Computed values

The point defect F_i in Ge (germanium) was studied in DFT-HSE06, where its r_min(F–Ge), charge state q = +1 equals 1.91 Å.
The point defect F_i in α-germanium telluride in R3m was studied in DD-RSH-CAM, where its r_min(F–Ge), charge state q = -1 equals 2.21 Å.
The point defect F_i in tetragonal germania was studied in DFT-HSE06, where its r_min(F–Ge), charge state q = +1 equals 1.85 Å and its r_min(F–O), charge state q = -1 equals 2.13 Å.
The point defect F_i in cristobalite-like germanium diselenide in I-42d was studied in r2SCAN+rVV10, where its r_min(F–Ge), charge state q = +1 equals 1.84 Å and its r_min(F–Ge), charge state q = -1 equals 1.87 Å.
F on S's site in Ge4Se3S in P-1 (an ordered alloy) was studied in DD-RSH-CAM, where its r_min(F–Ge), charge state q = +1 equals 2.03 Å, its off-center displacement of F (charge state +1) equals 0.75 Å, its r_min(F–Ge), charge state q = -1 equals 1.84 Å and its off-center displacement of F (charge state -1) equals 0.74 Å.